Computed values

Q: What does AM05 give for Ag$_2$HfCl$_6$ in R-3, no. 148?
A: The enthalpy of formation is -1.15 eV per atom.

Q: What does DFT-r2SCAN give for RuCu in P4mm, no. 99?
A: The enthalpy of formation is 0.24 eV per atom.